Computed values

Compound  Case  Method  Remark  ΔE_pass relative to H2 molecules, EF at mid-gap of a-InGaZnO4 (negative = exothermic) [eV]
O vacancy with added H near the amorphous SiO2/amorphous InGaZnO4 interface (model 2)  d_int = 0.4 Å (in a-SiO2, from interface #1)  HISS  one site in one model; includes a wider rearrangement of the stack; the passivant doesn't stay bonded at the defect; an unsure charge correction; its depth differs with its charge; not checked against measurements  -2.69